Computed values

When the reaction O(surface) + 2 HF(g) → 2 F(surface) + H2O(g) on initially bare monoclinic HfO2 (-111) surface after exchanging 1.5 O nm⁻² for 2 F apiece (cell area 1.31 nm²) is calculated with HSE06//r2SCAN+rVV10 (remark: not checked against measurements), the average ΔE of reaction over the coverage range from zero to the present coverage is -2.27 eV and the mean reaction energy between 0.8 nm⁻² and this coverage is -2.22 eV.
When the reaction S(g) → S(surface) on S adsorbed on clean Cu(111), coverage 13.7 nm⁻² (cell area 0.66 nm²) is calculated with r2SCAN+rVV10 (remark: this method missed its lab check; a rebuilt layer, which a real surface needn't reach), the average ΔE of reaction over the coverage range from zero to the present coverage is -4.06 eV.
When the reaction O(g) → O(surface) on O adsorbed on clean Al(111), coverage 21.8 nm⁻² (cell area 0.83 nm²) is calculated with RPBE//r2SCAN+rVV10 (remark: r2SCAN+rVV10 missed its lab check; a rebuilt layer, which a real surface needn't reach), the average ΔE of reaction over the coverage range from zero to the present coverage is -7.18 eV.
When the reaction H(surface) + 1/2 F2(g) → F(surface) + 1/2 H2(g) on F-exchanged Si(111):H (one H per top Si atom) with 7.8 H per nm² converted to F (cell area 1.15 nm²) is calculated with RPBE//r2SCAN+rVV10 (remark: r2SCAN+rVV10 missed its lab check on metals), the average ΔE of reaction over the coverage range from zero to the present coverage is -3.49 eV.